First-principles data

At the DFT-HSE06 level, Ir incorporated on the Si sublattice in 4H-silicon carbide (P6_3mc, #186) (in its lowest form at each charge) (remark: not checked against measurements) shows a ΔV_rel (q = -1, E_F = E_V) of 6.8 Å^3, a relaxation volume of the defect with charge -1, electron chemical potential at the CBM of 6.4 Å^3, a strain derivative of the defect formation energy, dE_f/dε, for biaxial tension in the (001) plane, q = -1, E_F at the VBM of -115 meV/%, a strain sensitivity of the defect formation energy under [100] uniaxial tensile stress, signed minimum over orientations (q = -1, Fermi level at VBM) of -84 meV/% and a maximum strain derivative of the defect formation energy over orientations, uniaxial tension along [100], charge state -1, Fermi level at the VBM of -26 meV/%.
According to DFT-r2SCAN, a missing Hf atom complexed with F incorporated on the O sublattice in m-hafnium dioxide (in its lowest form at each charge) (remark: not checked against measurements) has a ΔV_rel (q = -3, E_F = E_V) of 8.8 Å^3, a relaxation volume of the defect with charge -3, electron chemical potential at the CBM of 6.2 Å^3, a strain derivative of the defect formation energy, dE_f/dε, for biaxial tension in the (001) plane, q = -3, E_F at the VBM of -159 meV/% and a strain coefficient of the formation energy for uniaxial stress along [100], tension positive, charge state q = -3, E_F = VBM of -161 meV/%.